With DFT-HSE06, we obtain for a Bi-on-Pb substitution (Bi_Pb) in PbClBr [Pnma, No. 62] (1 in 8) an energy of substitution of 2.01 eV.

Calculations on Sn3NiPd2La3 (10-10) [P-62m, No. 189] (13.1 Å film) with r2SCAN+rVV10 yield a DOS near E_F (about ±0.2 eV) of 0.472 states/eV per atom.

Calculations on a neutral interstitial C atom (C_i) in Pd3IrNb4Si4 [Pm, No. 6] (24-atom cell) with DFT-PBEsol yield a DOS near E_F (about ±0.4 eV) of 0.532 states/eV per atom.

Calculations on Hg2Ag4SiGeS8 [Pm, No. 6] with DFT-PBEsol yield an average electron effective mass of 0.10 m_0.

Calculations on La2Au4GaSi3 [P-4m2] with DFT-PBEsol yield a DOS near E_F (about ±0.4 eV) of 0.355 states/eV per atom.

With DFT-PBEsol, we obtain for a neutral vacancy on the Na sublattice (V_Na) in NaICl2 [R-3m, No. 166] (28-atom cell, from the pure elements) a formation energy E_f of 3.39 eV.

With HISS, we obtain for ZnBa2NAs (010) [P21/m, No. 11] (6.2 Å film) an ionization potential of 3.35 eV.

With SOGGA, we obtain for Hf4O (010) [Fdd2, No. 43] (13.9 Å film) a WF of 3.43 eV.

With DFT-PBEsol, we obtain for Ni2PdFeMn2 (110) [P4mm, No. 99] (5.8 Å film) a specific surface energy of 2.10 J m-2.

With mBJ, we obtain for a Ga-on-N substitution (Ga_N) in pyrite-type GeN2 (1 in 16) a computed largest eigenvalue gap in the neighborhood of the Fermi level of 1.070 eV and a computed E_gap (HOMO-LUMO) of 0.000 eV.

With DFT-HSE06, we obtain for Ba6SeS4 [C2/m, No. 12] (remark: doubtful: it includes the strain energy of another functional's geometry) an excess enthalpy over a mechanical mixture of C2/m Ba6S5 and C2/m Ba6Se5 of 2.959 meV atom⁻¹.

With HISS, we obtain for an Al-on-Y substitution (Al_Y) (site 2 of 2) in YGd3O6 [R-3, No. 148] (1 in 4) a computed largest eigenvalue gap in the neighborhood of the Fermi level of 6.201 eV, a computed E_gap (HOMO-LUMO) of 6.201 eV, a total spin moment m_s of the cell of 84 Bohr magnetons and a maximum atom-resolved spin moment of 6.923 Bohr magnetons.

Calculations on a Zr-on-Sc substitution (Zr_Sc) (6-fold site) in Sc7Cl12 [R-3, No. 148] (1 in 14) with DFT-PBEsol yield a DOS near E_F (about ±0.4 eV) of 0.688 states/eV per atom.

Calculations on a neutral O vacancy (site 5 of 5) in H4MnPO5F [P-1] (24-atom cell, from the pure elements) with r2SCAN+rVV10 yield a formation energy E_f of 4.64 eV.

Calculations on a neutral Ra vacancy in RaSr3S4 [Cmmm] (32-atom cell) with DFT-r2SCAN yield a mean outward relaxation of the nearest neighbours around the defect of 0.081 angstrom and a maximum displacement of a host atom from its unrelaxed position of 0.111 angstrom.

Calculations on a Bi-on-Te substitution (Bi_Te) in AgTeF6 [P-31c, No. 163] (1 in 4) with vdW-DF2 yield a DOS near E_F (about ±0.4 eV) of 0.191 states/eV per atom.